At the r2SCAN-D4//ωB97X-D3(BJ) level, gaseous C2F5I (name: pentafluoroiodoethane) shows a first adiabatic ionization energy of 10.01 eV. According to r2SCAN, interfacial Co in the Ru(0001)/Ti-TiN(111) coincidence interface (Ti-terminated TiN) (substituting for Ru 1.2 Å from the interface plane, one solute atom per 1.01 nm², matched at 16:13 surface cells, rotated by 13.9°, TiN strained by 0.3% and 0.3%) (remark: not checked against measurements; an idealized interface, with no sites tried inside the TiN) has a segregation energy ΔE_seg from a bulk Ru substitutional site (negative if bound) of -0.45 eV. At the r2SCAN-D4//ωB97X-D3(BJ) level, the gas-phase reaction MoOCl4 + B(OH)(OSiH3)2 → MoO(OB(OSiH3)2)Cl3 + HCl (second reactant: a molecular model of boron's hydroxyl; surface modeled: silica) (remark: not checked against measurements) shows a reaction enthalpy ΔHr (298 K) of -5.9 kJ mol⁻¹. At the r2SCAN level, an O atom (bonded to 2 In, 1 Ga and 1 Zn; 2.90 Å from the defect) at an O vacancy holding two H (charge 0; as two H on metals; the missing O was bonded to 2 In and 1 Ga; nearest metals In at 2.0 Å, Ga at 2.0 Å, In at 2.9 Å, Ga at 3.6 Å and Ga at 3.9 Å) in amorphous InGaZnO4 (remark: such values missed their lab check; a learned potential made the glass; includes a lasting rearrangement of the glass) shows a ¹⁷O C_Q of 3.30 MHz and an asymmetry parameter of the nuclear quadrupole interaction of 0.79.